DFT results

Sc2SeP (R3m) by r²SCAN => ρ 4.190 g/cc, mean distance to the closest neighbouring atom 2.647 angstrom, lattice parameter along the a axis 3.741 angstrom, unit-cell edge length c 19.61 angstrom, avg. NN distance at the P site (6 neighbors) 2.602 angstrom
MgIn₂SnN₄ (magnesium indium tin nitride) (I-42m, No. 121) by r²SCAN => ρ 6.025 g/cc, mean distance to the closest neighbouring atom 2.101 angstrom, lattice parameter along the a axis 4.920 angstrom, unit-cell edge length c 9.764 angstrom, avg. NN distance at the In site (4 neighbors) 2.160 angstrom
Ba2ZnH6 (P-3m1) by r²SCAN => ρ 4.771 g/cc, mean distance to the closest neighbouring atom 2.044 angstrom, lattice parameter along the a axis 5.522 angstrom, unit-cell edge length c 4.561 angstrom, avg. NN distance at the Zn site (6 neighbors) 1.848 angstrom
NaCl (Cmcm) by r2SCAN+rVV10 => ρ 2.207 g/cc, mean distance to the closest neighbouring atom 2.739 angstrom, lattice parameter along the a axis 3.728 angstrom, lattice parameter b 11.76 angstrom, unit-cell edge length c 4.011 angstrom, avg. NN distance at the Na site (5 neighbors) 2.743 angstrom; vs lab value: NaCl (rocksalt, Fm-3m): density 2.2 g/cm³ (298 K)
TbSCl (P4/nmm, No. 129) by GGA-PBEsol => ρ 6.156 g/cc, mean distance to the closest neighbouring atom 2.746 angstrom, lattice parameter along the a axis 4.095 angstrom, unit-cell edge length c 7.285 angstrom, avg. NN distance at the Cl site (8 neighbors) 2.860 angstrom
Ni₂Ga₂Sn intermetallic (P-3m1, No. 164) by r²SCAN => ρ 8.220 g/cc, mean distance to the closest neighbouring atom 2.412 angstrom, lattice parameter along the a axis 4.233 angstrom, unit-cell edge length c 4.888 angstrom, avg. NN distance at the Ni site (7 neighbors) 2.552 angstrom
ZrTaSnS₆ (zirconium tantalum tin sulfide) (P3m1, No. 156) by r2SCAN+D3(BJ) => ρ 4.980 g/cc, mean distance to the closest neighbouring atom 2.530 angstrom, lattice parameter along the a axis 3.565 angstrom, unit-cell edge length c 17.67 angstrom, avg. NN distance at the S site (3 neighbors) 2.530 angstrom
Ca₂O₂Br₃ (C2/m, No. 12) by r²SCAN => ρ 3.273 g/cc, mean distance to the closest neighbouring atom 2.308 angstrom, lattice parameter along the a axis 13.32 angstrom, lattice parameter b 4.238 angstrom, unit-cell edge length c 6.515 angstrom, β (conventional cell) 103.9 degrees
Ba₂SrHf₃O₉ (barium strontium hafnium oxide) (P-3m1, No. 164) by GGA-PBEsol => ρ 8.123 g/cc, mean distance to the closest neighbouring atom 2.238 angstrom, lattice parameter along the a axis 5.857 angstrom, unit-cell edge length c 7.168 angstrom, avg. NN distance at the Hf site (6 neighbors) 2.070 angstrom
NiRhAl3 (Cmcm) by r²SCAN => ρ 6.120 g/cc, mean distance to the closest neighbouring atom 2.517 angstrom, lattice parameter along the a axis 4.341 angstrom, lattice parameter b 13.97 angstrom, unit-cell edge length c 4.342 angstrom, average bond length from Ni to its 8 closest atoms 2.557 angstrom
Ga₃In₃As₂Sb₄ (P3m1, No. 156) by r²SCAN => ρ 5.514 g/cc, mean distance to the closest neighbouring atom 2.637 angstrom, lattice parameter along the a axis 4.384 angstrom, unit-cell edge length c 21.54 angstrom, avg. NN distance at the Ga site (4 neighbors) 2.641 angstrom
Al₄NP₃ (P-4m2, No. 115) by r²SCAN => ρ 2.567 g/cc, mean distance to the closest neighbouring atom 2.215 angstrom, lattice parameter along the a axis 3.693 angstrom, unit-cell edge length c 10.19 angstrom, avg. NN distance at the Al site (4 neighbors) 2.253 angstrom
SrPb4SeS4 (Imm2) by r²SCAN => ρ 6.796 g/cc, mean distance to the closest neighbouring atom 2.996 angstrom, lattice parameter along the a axis 4.264 angstrom, lattice parameter b 6.033 angstrom, unit-cell edge length c 21.34 angstrom, average bond length from Se to its 6 closest atoms 3.053 angstrom
TlAgSSe (I2₁2₁2₁, No. 24) by r²SCAN => ρ 6.421 g/cc, mean distance to the closest neighbouring atom 2.576 angstrom, lattice parameter along the a axis 5.958 angstrom, lattice parameter b 6.122 angstrom, unit-cell edge length c 12.01 angstrom, avg. NN distance at the Ag site (4 neighbors) 2.596 angstrom
Ca₂AgAs (calcium silver arsenide) (Fm-3m, No. 225) by r²SCAN => ρ 4.548 g/cc, mean distance to the closest neighbouring atom 3.147 angstrom, lattice parameter along the a axis 7.269 angstrom, avg. NN distance at the Ca site (8 neighbors) 3.147 angstrom
In₂SiGeO₇ (Imma, No. 74) by r²SCAN => ρ 6.667 g/cc, mean distance to the closest neighbouring atom 1.888 angstrom, lattice parameter along the a axis 6.690 angstrom, lattice parameter b 6.857 angstrom, unit-cell edge length c 9.607 angstrom, average bond length from Si to its 6 closest atoms 1.793 angstrom